Simulation summary

- Zr3Mo5 (Im-3m): TM volume 17.5 Å³ per atom
- NiPdIn2 (Pmm2): MACE-MPA-0 (machine-learned potential) volume 16.8 Å³ per atom
- VPtSe2Te2 (Cm), FM configuration: rVV10 volume 24.2 Å³ per atom
- Al7NP6 (R3m): MACE-MPA-0 (machine-learned potential) volume 19.2 Å³ per atom
- Ti3VRu2Si4 (Amm2), +1.5% [010] uniaxial strain: DFT (PBEsol) volume 14.1 Å³ per atom
- Ni4InSn2Sb (I4/mmm): PET-OMat-S (machine-learned potential) volume 18.2 Å³ per atom
- WTeO6 (P6/mmm): PET-OMat-S (machine-learned potential) volume 15.3 Å³ per atom
- Pb3SnO (Pm-3m): LAK volume 27.9 Å³ per atom